Simulation summary

Crystal, Symmetry, Case, observed, Functional, Remark, Result
Al3Fe4, "I4/mmm, #139", -, -, DFT (r2SCAN), -, K0 141 GPa
MnVP, "Pnma, #62", -, -, DFT (r2SCAN), -, net spin moment 0.0 μ_B/atom
Hf2N, "P4_2/mnm, #136", (1 1 0) surface plane, -, DFT (r2SCAN), -, work function 3.6 eV
Ca3Mg2FeC6O18, "P-1, #2", -, -, hybrid DFT (HSE06), -, calculated bandgap 4.1 eV
PtCd, P4/mmm, -, -, r2SCAN+rVV10, -, enthalpy of formation -0.4 eV/atom
IrRuNiBa3O9, "P-3m1, #164", -, -, DFT (r2SCAN), -, largest site-resolved magnetic moment 1.72 Bohr magnetons; magnetic polarization J 0.06 T; magnitude of the spin polarisation P at the Fermi energy 100 %; energy of the lowest non-ferromagnetic order relative to the ferromagnetic state -12 meV per magnetic atom
LiBO2, I-42d, -, -, DFT (r2SCAN), -, net spin moment 0.0 μ_B/atom
Ti2HfC, "Cmmm, #65", -, -, DFT (r2SCAN), -, net spin moment 0.0 μ_B/atom
GaSiO3, "P-31m, #162", -, -, AFQMC on cohesion (against r2SCAN), -, AFQMC correction to E_coh 0.02 eV/atom
Cr3P, I-4, -, -, DFT (r2SCAN), -, volume 13 Å3/atom
Ir2EuGe2, "I4/mmm, #139", -, -, DFT (r2SCAN), the magnetic order is undecided, net spin moment 1.4 μ_B/atom
TmMn2O5, Pbam, -, -, r2SCAN+U, 4f moments left out, net spin moment 0.0 μ_B/atom
AlInMgS4, "I-4, #82", -, -, r2SCAN+rVV10, -, K0 40 GPa
chalcopyrite MgSiP2, -, -, "density = 2.296 g/cm³ (chalcopyrite, X-ray)", DFT (r2SCAN), -, theoretical density 2.28 g/cm^3; decomposition energy (negative if stable) -77 meV per atom; energy of cohesion 3.81 eV/atom
Th3La3Si4, "Amm2, #38", -, -, DFT (r2SCAN), -, volume 27 Å3/atom
perovskite TiMnO3, -, -, "TiMnO3 (ilmenite, R-3): Néel temperature = 64 K", "HSE06 fit to orders, Monte Carlo", -, Néel temperature TN from a fit to HSE06 energies of magnetic orderings 27 K
MnTaGe, "P-62m, #189", -, -, DFT (r2SCAN), -, energy liberated on incorporation of N2 4.03 eV per molecule; N2 uptake by weight in the first reaction step 4.5 %
Na2Zn2Si2O7, Ama2, -, -, DFT (r2SCAN), -, volume 12 Å3/atom
MgAg2SiSe4, "I-42m, #121", -, -, "an optimally tuned hybrid (PBE-based, with a spin-orbit correction)", -, calculated lowest direct band gap minus fundamental band gap from the optimally tuned hybrid 0.00 eV
Ga6Pt7Sc4, "Im-3m, #229", -, -, DFT (r2SCAN), -, enthalpy of formation -1.1 eV/atom
Co5MoTi6, "P4/mmm, #123", -, -, DFT (r2SCAN), the magnetic order is undecided, net spin moment 0.3 μ_B/atom
GeI2Br2, "C2/c, #15", (3 0 -2) surface plane, -, r2SCAN+rVV10, -, E_surf 0.1 J m-2
AlSc5, "Cmmm, #65", -, -, DFT (r2SCAN), -, volume 23 Å3/atom
Sr4Hf3O10, I4/mmm, -, -, DFT (r2SCAN), -, theoretical density 7.06 g/cm^3; decomposition energy (negative if stable) 29 meV per atom; energy of cohesion 6.77 eV/atom
In2Zn2O5, "R3m, #160", -, -, derived from G0W0 from HSE06, -, G0W0 correction to the HSE06 band gap 0.76 eV
Ba3MoO6, P21/c, -, -, hybrid DFT (HSE06), -, calculated bandgap 3.5 eV
TaZrN, "P4/nmm, #129", -, -, DFT (r2SCAN), -, net spin moment 0.0 μ_B/atom
LiVH2P2O8, "P2_12_12, #18", -, -, r2SCAN+U+rVV10, -, enthalpy of formation -2.3 eV/atom
Al4CdAs4S, "R3m, #160", -, -, DFT (r2SCAN), -, enthalpy of formation -0.7 eV/atom
CsSb2S4, "P-1, #2", -, -, DFT (r2SCAN), -, net spin moment 0.0 μ_B/atom
SrN2, "I4/mmm, #139", (1 1 0) surface plane, -, DFT (r2SCAN), -, ionization potential 1.9 eV
GeSeS, "P2_1/c, #14", -, -, hybrid DFT (HSE06), -, calculated bandgap 2.9 eV